Task: estimate the SOGGA11 result for a neutral vacant Pt site (site 6 of 8) in Fe-Co-Pt compound Fe5Co3Pt8 in Pm, no. 6 (32 atoms per supercell).
Answer: DOS within ~0.4 eV of EF 0.991 states/eV per atom, spin polarisation in the vicinity of the Fermi level -45.33 %, M_tot per cell 45.27 Bohr magnetons and maximum site-projected spin moment 2.952 Bohr magnetons